Computed values

We ran rev-vdW-DF2 on the band of the antisymmetric deformation of CH3 bonded to Si (6 modes per cell) at the reacting site before the step O-SiMe3* + ZrCl4 → O-ZrCl3* + SiMe3Cl (earlier: SiMe3(NMe2) binds at O-H and loses NMe2 as HNMe2) on α-cristobalite SiO2(101) with 4.9 single silanols per nm² (1.6 nm² cell) (remark: such values missed their lab check in r2SCAN+rVV10) and found that its harmonic freq. (intensity-weighted avg.) is 1414 cm^-1.